Simulation summary

We ran r²SCAN+rVV10 on monoclinic Sn3SbSe6 in P21/m and found that its energy cost of exfoliation per unit area (ΔE_exf) is 29.8 meV/Å², its layer exfoliation energy (ΔE_exf) is 92 meV per atom, its Fermi-level DOS of the isolated layer is 0.30 per eV per atom, its band overlap energy of an isolated layer is 0.49 eV and its monolayer work function is 4.58 eV.
We ran r²SCAN+rVV10 on triclinic C5H8NO8PSr2 in P-1 and found that its energy cost of exfoliation per unit area (ΔE_exf) is 23.1 meV/Å², its layer exfoliation energy (ΔE_exf) is 22 meV per atom, its monolayer ionization energy is 6.19 eV and its E_vac − E_CBM (monolayer) is 1.25 eV.
When AlRhCl6 in C2 is calculated with r²SCAN+rVV10, the energy cost of exfoliation per unit area (ΔE_exf) is 13.2 meV/Å², the layer exfoliation energy (ΔE_exf) is 50 meV per atom, the monolayer ionization energy is 7.26 eV, the E_vac − E_CBM (monolayer) is 4.84 eV and the monolayer thickness between outermost atomic centers is 2.65 Å.
When monoclinic NbOI2 in C2 is calculated with r²SCAN+rVV10, the energy cost of exfoliation per unit area (ΔE_exf) is 16.1 meV/Å², the layer exfoliation energy (ΔE_exf) is 59 meV per atom and the monolayer ionization energy is 5.54 eV.
We ran r²SCAN+rVV10 on tetragonal GeS in P4/nmm and found that its energy cost of exfoliation per unit area (ΔE_exf) is 24.7 meV/Å², its layer exfoliation energy (ΔE_exf) is 91 meV per atom, its exfoliation energy relative to a lower-energy bulk stacking is 28.4 meV/Å², its monolayer ionization energy is 4.74 eV and its E_vac − E_CBM (monolayer) is 3.19 eV.
When monoclinic Sn2Cl3F in C2/m is calculated with r²SCAN+rVV10, the energy cost of exfoliation per unit area (ΔE_exf) is 16.3 meV/Å², the layer exfoliation energy (ΔE_exf) is 44 meV per atom and the monolayer ionization energy is 6.93 eV.
When InSbTe3 in Pnma is calculated with r²SCAN+rVV10, the energy cost of exfoliation per unit area (ΔE_exf) is 19.3 meV/Å², the layer exfoliation energy (ΔE_exf) is 92 meV per atom and the monolayer ionization energy is 5.06 eV.
We ran r²SCAN+rVV10 on monoclinic VTe2 in C2/m and found that its energy cost of exfoliation per unit area (ΔE_exf) is 24.1 meV/Å², its layer exfoliation energy (ΔE_exf) is 97 meV per atom, its Fermi-level DOS of the isolated layer is 0.31 per eV per atom, its monolayer work function is 5.15 eV and its single-layer total magnetization is 1.41 μB per formula unit.